According to GGA-PBEsol, a 3-atom indium cluster adsorbed on θ-TaN(0001) whose next N sites are all filled by NH (energetically preferred 3D or upright adsorption geometry) (remark: an idealized termination) has a shortest In-In internuclear distance in the cluster of 3.05 angstrom, a shortest interatomic distance to N in the surface of 2.24 angstrom, a cluster net charge from Bader analysis of 1.46 e, a total Hirshfeld spin moment of the cluster of 0.2 Bohr magnetons and a cluster–substrate binding energy excluding the relaxation of the detached cluster (positive = bound) of 2.01 eV.